DFT results

face-centered cubic platinum | MACE-MPA-0 (machine-learned potential) | longitudinal sound speed in the polycrystalline material: 3.913 km s⁻¹ | transverse elastic wave velocity in the polycrystal: 1.544 km s⁻¹ | θD from elastic constants: 207.9 K [experiment: longitudinal speed of sound = 3.96 km/s (polycrystal, 293 K), transverse speed of sound = 1.67 km/s (polycrystal, 293 K), Debye temperature = 225 K (fcc, 298 K)]
B3 beryllium telluride, ε_biax = -0.8% in the (001) plane | GGA-PBEsol | longitudinal sound speed in the polycrystalline material: 4.790 km s⁻¹ | transverse elastic wave velocity in the polycrystal: 2.837 km s⁻¹ | θD from elastic constants: 334.7 K